Calculated properties

## monoclinic HfO2 (P21/c), (Mg_Hf + Ta_Hf) complex, charge -1, atom: Mg with 7 O at 2.04 to 2.47 Å, part of the defect
r²SCAN ΔSCF results
remark: such values missed their lab check, which had only other elements; the frozen core may make Mg's shifts 10 to 20% too large
Mg 2p BE shift referenced to the magnesium-on-hafnium defect with charge -2: 0.33 eV
initial-state component of the Mg 2p XPS chemical shift, referenced to magnesium substituting for hafnium in the -2 charge state: 0.33 eV
final-state screening term in ΔEB(Mg 2p) relative to Mg_Hf(q = -2): 0.00 eV

## cubic diamond (C), (Mg_C + Sn_C) complex, charge 0, atom: Mg with 9 C at 1.84 to 2.07 Å and 1 Sn at 2.26 Å, part of the defect
r²SCAN ΔSCF results
remark: such values missed their lab check, which had only other elements; one k-point can split like atoms by about 0.3 eV; the frozen core may make Mg's shifts 10 to 20% too large
Mg 2p BE shift referenced to the magnesium-on-carbon defect with charge -2: 4.96 eV
initial-state component of the Mg 2p XPS chemical shift, referenced to magnesium substituting for carbon in the -2 charge state: 4.88 eV
final-state screening term in ΔEB(Mg 2p) relative to Mg_C(q = -2): 0.08 eV

## zinc-blende GaAs (F-43m), (Mg_Ga + V_As) complex, charge +2, atom: Mg with 3 As at 2.49 Å, part of the defect
HSE06 ΔSCF on r²SCAN geometries results
remark: such values missed their lab check, which had only other elements; one k-point can split like atoms by about 0.3 eV; the frozen core may make Mg's shifts 10 to 20% too large
Mg 2p BE shift referenced to the magnesium-on-gallium defect with charge -1: 1.49 eV

## HfZrO4 (Pc), (Mg_Hf + Sc_Hf) complex, polar orthorhombic phase, Hf and Zr in alternate (001) planes, charge -1, atom: Mg with 7 O at 1.98 to 2.39 Å, part of the defect
PBEsol ΔSCF on r²SCAN geometries results
remark: such values missed their lab check, which had only other elements; the frozen core may make Mg's shifts 10 to 20% too large
Mg 2p BE shift referenced to the magnesium-on-hafnium defect with charge -2: -0.01 eV

## bixbyite In2O3 (Ia-3), (Mg_In + Sn_In) complex, charge 0, on the In site with 6 O at 2.13 to 2.23 Å and the In site with 6 O at 2.18 Å, atom: Mg with 6 O at 2.07 to 2.30 Å, part of the defect
PBEsol ΔSCF on r²SCAN geometries results
remark: such values missed their lab check, which had only other elements; the frozen core may make Mg's shifts 10 to 20% too large
Mg 2p BE shift referenced to the magnesium-on-indium defect with charge -1: 0.48 eV

## zinc-blende GaP, (Mg_Ga + V_P) complex, charge +2, atom: Mg with 3 P at 2.41 Å, part of the defect
r²SCAN ΔSCF results
remark: such values missed their lab check, which had only other elements; one k-point can split like atoms by about 0.3 eV; the frozen core may make Mg's shifts 10 to 20% too large
Mg 2p BE shift referenced to the magnesium-on-gallium defect with charge -1: 1.66 eV
initial-state component of the Mg 2p XPS chemical shift, referenced to magnesium substituting for gallium in the -1 charge state: 1.61 eV
final-state screening term in ΔEB(Mg 2p) relative to Mg_Ga(q = -1): 0.05 eV

## 4H-SiC (P63mc), (Cl_C + Mg_Si) complex, 4H polytype, charge +1, on the C site with 4 Si at 1.89 Å and the Si site with 4 C at 1.89 to 1.90 Å, atom: Mg with 3 C at 2.01 Å and 1 Cl at 2.33 Å, part of the defect
r²SCAN ΔSCF results
remark: such values missed their lab check, which had only other elements; the frozen core may make Mg's shifts 10 to 20% too large
Mg 2p BE shift referenced to the magnesium-on-silicon defect with charge -2: 1.70 eV
initial-state component of the Mg 2p XPS chemical shift, referenced to magnesium substituting for silicon in the -2 charge state: 1.66 eV
final-state screening term in ΔEB(Mg 2p) relative to Mg_Si(q = -2): 0.04 eV